DFT results

- Al-terminated D023-ZrAl3(110) covered by an AlCl adlayer, 1.47 nm² surface supercell: rev-vdW-DF2 (remark: not checked against measurements) average E_ads at 9.5 adsorbates/nm², negative for exothermic adsorption -1.88 eV
- adlayer of vtms on Al/Cu-terminated θ-CuAl2(101), 1.88 nm² cell, vtms: vinyltrimethylsilane, SiC5H12: r2SCAN+rVV10//rev-vdW-DF2 (remark: not checked against measurements; the surface itself rearranges) average E_ads at 3.2 adsorbates/nm², negative for exothermic adsorption -0.80 eV
- adlayer of chd on Al/Ru-terminated RuAl(110), 1.01 nm² cell, chd: 1,3-cyclohexadiene: rev-vdW-DF2 (remark: not checked against measurements) average E_ads at 1.0 adsorbates/nm², negative for exothermic adsorption -2.12 eV, average E_ads at 2.0 adsorbates/nm², negative for exothermic adsorption -2.17 eV, average E_ads at 3.0 adsorbates/nm², negative for exothermic adsorption -1.76 eV, average E_ads at 3.9 adsorbates/nm², negative for exothermic adsorption -1.33 eV
- NO overlayer on the Al/Cu-terminated η2-CuAl(001) surface, indexed with b < c < a, 1.23 nm² surface supercell: optB88-vdW//rev-vdW-DF2 (remark: not checked against measurements; the surface itself rearranges) average E_ads at 4.1 adsorbates/nm², negative for exothermic adsorption -2.83 eV
- layer of adsorbed NO on aluminum-terminated Ni2Al3 (10-11), 1.21 nm² surface supercell: r2SCAN+rVV10//rev-vdW-DF2 (remark: not checked against measurements; at best metastable in rev-vdW-DF2; lies above a mixture of thinner and denser layers in rev-vdW-DF2; may be too high, as it was run without spin) average E_ads at 8.3 adsorbates/nm², negative for exothermic adsorption -3.85 eV
- CO adsorbed on Rh(100), 1.16 nm² surface supercell: optB88-vdW//rev-vdW-DF2 average E_ads at 0.9 adsorbates/nm², negative for exothermic adsorption -2.06 eV, average E_ads at 3.4 adsorbates/nm², negative for exothermic adsorption -2.06 eV, average E_ads at 5.2 adsorbates/nm², negative for exothermic adsorption -2.06 eV, average E_ads at 6.9 adsorbates/nm², negative for exothermic adsorption -2.05 eV, average E_ads at 8.6 adsorbates/nm², negative for exothermic adsorption -2.00 eV, average E_ads at 10.3 adsorbates/nm², negative for exothermic adsorption -1.97 eV
- an adlayer of MoO3 on Mo(321), 1.11 nm² cell: r2SCAN+rVV10//rev-vdW-DF2 (remark: not checked against measurements; lies above a mixture of thinner and denser layers in rev-vdW-DF2) average E_ads at 4.5 adsorbates/nm², negative for exothermic adsorption -7.39 eV